| formula | space group | system | functional | remark | result |
|---|---|---|---|---|---|
| tetragonal VMo2B2 | P4/mbm | - | PBEsol | - | C33 565.8 GPa; C44 221.2 GPa; Poisson's ratio (Hill) 0.229; polycrystalline longitudinal sound velocity 8.415 km s⁻¹; polycrystalline transverse sound velocity 4.989 km s⁻¹; ΘD (elastic) 748.3 K |
| anti-ReO3 Cu3N | - | Rh substitutional on Cu, 1 out of 24 | HSE06 | doubtful: the run may have ended in a false, metastable or unconverged electronic or spin state | calculated energy gap between occupied and unoccupied states 0.000 eV |